Compound & Symmetry & Case & Method & Result \\
\hline
Ag4Al3Cu5 & P3m1 & - & EAM (force field) & V/N 15 Å^3/atom \\
Cd3Hg2Te5 & R3m & +2% biaxial strain parallel to (11-20) & Stillinger-Weber (force field) & V/N 35 Å^3/atom \\
F5Fr2Pd & P4/mmm & -1% biaxial strain parallel to (001) & MS-B86bl & near-Fermi-level density of states (DOS, window half-width ≈ 0.2 eV) 0.073 states/eV per atom \\
GaRuU & P-62m & ε_[0001] = +2.25%, uniaxial & r2SCAN & magnetic moment 0.7 Bohr magnetons per atom \\
UV2 & P6/mmm & - & HSE06 & formation energy from the elements 0.5 eV atom⁻¹ \\
AuCoNa2O4 & Pm & - & vdW-DF-C09 & magnetic moment 0.0 Bohr magnetons per atom \\
NbReSTe3 & P3m1 & - & optPBE-vdW & formation energy from the elements -0.2 eV atom⁻¹ \\
Al3InN4 & Pm & +2% biaxial strain parallel to (001) & PBEsol & a-axis length 5.298 angstrom; lattice constant b 3.263 angstrom; cell length c 5.514 angstrom; crystal density 4.386 g/cc; nearest-neighbor distance averaged over all atoms 1.929 angstrom; shortest Al nearest-neighbour distance 1.853 angstrom \\